DFT results

Crystal & Space group & Case & Theory & Remark & Zero-field splitting D (spin-spin part only) [MHz] & Size of the zero-field splitting E (spin-spin part only) [MHz] \\
\hline
α-Al2O3 & R-3c & C on O's site next to Mg on Al's site, charge -1, spin 1, about C1 symmetry & PBEsol on HSE06 geometries & such values missed their lab check; not corrected for spin contamination; values under 150 MHz may be the supercell's & 19445 & 130 \\
wurtzite gallium(III) nitride & - & pair made of a Sc-for-Ga substitution and a N interstitial (Sc(Ga)–N(i)), +1 charge state, spin-1, near-Cs symmetry & r2SCAN on HSE06 geometries & such values missed their lab check; not corrected for spin contamination; values under 150 MHz may be the supercell's & 18523 & 139 \\